Computed values

When Ni on Hf's site in HfO2 (P42/nmc) is calculated with DFT-r2SCAN, the Bader charge of the Ni atom (defect charge -4) is 0.25 e.
We ran r2SCAN+rVV10 on Ni on Ga's site in GaAlSb2 (P-4m2) (an ordered alloy) and found that its Bader charge of the Ni atom (defect charge 0) is 0.07 e, its Bader charge of the Ni atom (defect charge -1) is 0.05 e and its Bader charge of the Ni atom (defect charge -2) is -0.08 e.